compound; space group; experiment; theory; result
rubidium auride (RbAu); #225; RbAu (CsCl type, Pm-3m): density 6.78 g/cm³; r2SCANh; "computed direct gap Eg^dir 2.91 eV; crystallographic density Dx 5.51 g cm⁻³; signed distance to the hull of all other phases (positive above) 68 meV atom⁻¹"
Ga₂N₄SnZn; #121; -; HSE06 hybrid DFT; computed direct gap Eg^dir 1.90 eV
chalcopyrite zinc tin arsenide; -; band gap 0.73 eV (chalcopyrite, 300 K), density 5.53 g/cm³ (298 K, pycnometry); HSE06 hybrid DFT; "computed direct gap Eg^dir 0.67 eV; crystallographic density Dx 5.44 g cm⁻³; signed distance to the hull of all other phases (positive above) -84 meV atom⁻¹"
LiFe2V3O8; P4332; -; r2SCAN+U; computed direct gap Eg^dir 0.78 eV
HfMo₆S₈; #2; -; r2SCAN meta-GGA; computed direct gap Eg^dir 0.76 eV